Computed values

Formula & Space group & System & Functional & Remark & Result \\
\hline
BaTiO3 (barium metatitanate) & C222_1 & free carriers (electrons) & r2SCAN + spin-orbit coupling & - & highest power factor over relaxation time (with a coefficient of at least 100 microvolt per K, 300 K) 3.4 ×10¹⁰ W/(m K² s) \\
BaAl2O4 (barium aluminum oxide) & P6_322 & positive charge carriers (holes) & HSE06 + spin-orbit coupling & - & highest power factor over relaxation time (900 K) 32 ×10¹⁰ W/(m K² s) \\
ScSnSe3 & Cmc21 & holes & HSE06 + spin-orbit coupling & - & highest power factor over relaxation time (300 K) 0.058 ×10¹⁰ W/(m K² s); highest power factor over relaxation time (600 K) 0.18 ×10¹⁰ W/(m K² s); highest power factor over relaxation time (900 K) 0.23 ×10¹⁰ W/(m K² s) \\
Nb2FePtSn2 & I-42d & free carriers (electrons) & HSE06 + spin-orbit coupling & - & highest power factor over relaxation time (300 K) 8.0 ×10¹⁰ W/(m K² s); highest power factor over relaxation time (600 K) 19 ×10¹⁰ W/(m K² s); highest power factor over relaxation time (900 K) 32 ×10¹⁰ W/(m K² s) \\
LaBiO4 & C2/c & positive charge carriers (holes) & HSE06 + spin-orbit coupling & - & highest power factor over relaxation time (300 K) 16 ×10¹⁰ W/(m K² s); highest power factor over relaxation time (600 K) 24 ×10¹⁰ W/(m K² s); highest power factor over relaxation time (900 K) 27 ×10¹⁰ W/(m K² s) \\
Ba(SCN)Cl & P2_1/m & free carriers (electrons) & r2SCAN + spin-orbit coupling & - & highest power factor over relaxation time (600 K) 22 ×10¹⁰ W/(m K² s); highest power factor over relaxation time (900 K) 28 ×10¹⁰ W/(m K² s) \\
LaNb7O19 & P321 & free carriers (electrons) & r2SCAN + spin-orbit coupling & - & highest power factor over relaxation time (300 K) 5.8 ×10¹⁰ W/(m K² s); highest power factor over relaxation time (600 K) 6.4 ×10¹⁰ W/(m K² s); highest power factor over relaxation time (900 K) 7.0 ×10¹⁰ W/(m K² s) \\
Cd5SeS4 & R3m & positive charge carriers (holes) & r2SCAN + spin-orbit coupling & - & highest power factor over relaxation time (900 K) 17 ×10¹⁰ W/(m K² s) \\
beta-InSe & P63/mmc & holes & HSE06 + spin-orbit coupling & - & highest power factor over relaxation time (300 K) 5.5 ×10¹⁰ W/(m K² s); highest power factor over relaxation time (900 K) 23 ×10¹⁰ W/(m K² s) \\
CdZn4Te5 & P3m1 & free carriers (electrons) & r2SCAN + spin-orbit coupling & - & highest power factor over relaxation time (300 K) 1.7 ×10¹⁰ W/(m K² s) \\
Mg5Te4Se & P3m1 & free carriers (electrons) & r2SCAN + spin-orbit coupling & - & highest power factor over relaxation time (300 K) 1.6 ×10¹⁰ W/(m K² s); highest power factor over relaxation time (600 K) 3.0 ×10¹⁰ W/(m K² s); highest power factor over relaxation time (900 K) 4.4 ×10¹⁰ W/(m K² s) \\
CdIn4P4S & R3m & positive charge carriers (holes) & HSE06 + spin-orbit coupling & - & highest power factor over relaxation time (600 K) 14 ×10¹⁰ W/(m K² s); highest power factor over relaxation time (900 K) 28 ×10¹⁰ W/(m K² s) \\
CsSCN (caesium thiocyanate) & Pnma & free carriers (electrons) & HSE06 + spin-orbit coupling & - & highest power factor over relaxation time (300 K) 16 ×10¹⁰ W/(m K² s); highest power factor over relaxation time (600 K) 31 ×10¹⁰ W/(m K² s); highest power factor over relaxation time (900 K) 44 ×10¹⁰ W/(m K² s) \\
Ba2Ti7O16 & R-3 & free carriers (electrons) & r2SCAN + spin-orbit coupling & The electrons are so heavy that they may hop rather than move in bands, which the calculation assumes & highest power factor over relaxation time (900 K) 26 ×10¹⁰ W/(m K² s) \\
AgAuTeSe3 & P21/m & electrons & r2SCAN + spin-orbit coupling & The undoped crystal's own electrons and holes change the coefficient by 10 μV/K or more up to 10¹⁹ per cm³ at 300 K, up to 10²⁰ at 600 K and up to 10²⁰ at 900 K, and the second set's often at heavier doping and lower temperature too. Those values, of which some even have their sign reversed, hang on the overlap, and on giving electrons and holes the same relaxation time. r2SCAN can close a real gap. HSE06 gives these bands a gap of 0.28 eV & highest power factor over relaxation time (with a coefficient of at least 100 microvolt per K, 600 K) 28 ×10¹⁰ W/(m K² s) \\
LaZr2F11 & Ibam & electrons & HSE06 + spin-orbit coupling & - & highest power factor over relaxation time (300 K) 11 ×10¹⁰ W/(m K² s); highest power factor over relaxation time (600 K) 18 ×10¹⁰ W/(m K² s); highest power factor over relaxation time (900 K) 20 ×10¹⁰ W/(m K² s) \\
Cs3CdH5 & I4/mcm & free carriers (electrons) & HSE06 + spin-orbit coupling & - & highest power factor over relaxation time (300 K) 11 ×10¹⁰ W/(m K² s); highest power factor over relaxation time (600 K) 32 ×10¹⁰ W/(m K² s); highest power factor over relaxation time (900 K) 57 ×10¹⁰ W/(m K² s) \\
LiH2AsO4 & Pna21 & holes & HSE06 + spin-orbit coupling & The holes are so heavy that they may hop rather than move in bands, which the calculation assumes & highest power factor over relaxation time (300 K) 6.8 ×10¹⁰ W/(m K² s); highest power factor over relaxation time (600 K) 6.0 ×10¹⁰ W/(m K² s); highest power factor over relaxation time (900 K) 5.2 ×10¹⁰ W/(m K² s) \\
Pb3SnTe4 & Pm-3m & free carriers (electrons) & HSE06 + spin-orbit coupling & - & highest power factor over relaxation time (with a coefficient of at least 100 microvolt per K, 600 K) 14 ×10¹⁰ W/(m K² s); highest power factor over relaxation time (with a coefficient of at least 100 microvolt per K, 900 K) 33 ×10¹⁰ W/(m K² s) \\
Bi(SO4)F & C2/m & positive charge carriers (holes) & HSE06 + spin-orbit coupling & - & highest power factor over relaxation time (300 K) 17 ×10¹⁰ W/(m K² s); highest power factor over relaxation time (600 K) 28 ×10¹⁰ W/(m K² s); highest power factor over relaxation time (900 K) 31 ×10¹⁰ W/(m K² s) \\
CsBeF3 & Pnma & holes & HSE06 + spin-orbit coupling & The holes are so heavy that they may hop rather than move in bands, which the calculation assumes & highest power factor over relaxation time (300 K) 9.8 ×10¹⁰ W/(m K² s); highest power factor over relaxation time (600 K) 9.8 ×10¹⁰ W/(m K² s); highest power factor over relaxation time (900 K) 9.3 ×10¹⁰ W/(m K² s) \\
Cu2MgSiSe4 & I-42m & positive charge carriers (holes) & HSE06 + spin-orbit coupling & - & highest power factor over relaxation time (with a coefficient of at least 100 microvolt per K, 300 K) 9.7 ×10¹⁰ W/(m K² s) \\
Bi2Sn3Te2S4 & R-3m & free carriers (electrons) & HSE06 + spin-orbit coupling & - & highest power factor over relaxation time (300 K) 4.4 ×10¹⁰ W/(m K² s); highest power factor over relaxation time (600 K) 16 ×10¹⁰ W/(m K² s); highest power factor over relaxation time (900 K) 28 ×10¹⁰ W/(m K² s) \\
Ge2TeSe & R-3m & free carriers (electrons) & HSE06 + spin-orbit coupling & - & highest power factor over relaxation time (with a coefficient of at least 100 microvolt per K, 300 K) 67 ×10¹⁰ W/(m K² s) \\
Ge3Si13 & P1 & free carriers (electrons) & HSE06 + spin-orbit coupling & - & highest power factor over relaxation time (with a coefficient of at least 100 microvolt per K, 600 K) 43 ×10¹⁰ W/(m K² s) \\
CdIn4As4S & R3m & positive charge carriers (holes) & HSE06 + spin-orbit coupling & - & highest power factor over relaxation time (900 K) 20 ×10¹⁰ W/(m K² s) \\
Pb5Zr4TiO15 (PZT 80/20) & Cm & free carriers (electrons) & r2SCAN + spin-orbit coupling & - & highest power factor over relaxation time (300 K) 5.7 ×10¹⁰ W/(m K² s); highest power factor over relaxation time (600 K) 13 ×10¹⁰ W/(m K² s); highest power factor over relaxation time (900 K) 17 ×10¹⁰ W/(m K² s) \\
La2Si2O7 (lanthanum pyrosilicate) & P2_1/c & positive charge carriers (holes) & r2SCAN + spin-orbit coupling & - & highest power factor over relaxation time (300 K) 8.3 ×10¹⁰ W/(m K² s) \\
hexagonal GeSb2Te4 & R-3m & holes & r2SCAN + spin-orbit coupling & The undoped crystal's own electrons and holes change the coefficient by 10 μV/K or more up to 10¹⁸ per cm³ at 300 K, up to 10¹⁹ at 600 K and up to 10²⁰ at 900 K, and the second set's often at heavier doping and lower temperature too. Those values hang on the gap, and on giving electrons and holes the same relaxation time. r2SCAN usually makes a gap too narrow. HSE06 gives these bands a gap of 0.21 eV & highest power factor over relaxation time (900 K) 74 ×10¹⁰ W/(m K² s) \\
HfV2O7 & Pa-3 & holes & r2SCAN + spin-orbit coupling & The holes are so heavy that they may hop rather than move in bands, which the calculation assumes & highest power factor over relaxation time (600 K) 15 ×10¹⁰ W/(m K² s) \\
Ba8Bi4H2O & I4/mmm & free carriers (electrons) & r2SCAN + spin-orbit coupling & The undoped crystal's own electrons and holes change the coefficient by 10 μV/K or more up to 10¹⁸ per cm³ at 600 K and up to 10¹⁹ at 900 K, and the second set's often at heavier doping and lower temperature too. Those values, of which some even have their sign reversed, hang on the gap, and on giving electrons and holes the same relaxation time. r2SCAN usually makes a gap too narrow & highest power factor over relaxation time (with a coefficient of at least 100 microvolt per K, 300 K) 3.4 ×10¹⁰ W/(m K² s); highest power factor over relaxation time (with a coefficient of at least 100 microvolt per K, 600 K) 14 ×10¹⁰ W/(m K² s) \\
WSe2 & P-6m2 & electrons & r2SCAN + spin-orbit coupling & The undoped crystal's own electrons and holes change the coefficient by 10 μV/K or more up to 10¹⁸ per cm³ at 900 K, and the second set's often at heavier doping and lower temperature too. Those values hang on the gap, and on giving electrons and holes the same relaxation time. r2SCAN usually makes a gap too narrow. HSE06 gives these bands a gap of 1.46 eV & highest power factor over relaxation time (300 K) 15 ×10¹⁰ W/(m K² s); highest power factor over relaxation time (600 K) 49 ×10¹⁰ W/(m K² s); highest power factor over relaxation time (900 K) 82 ×10¹⁰ W/(m K² s) \\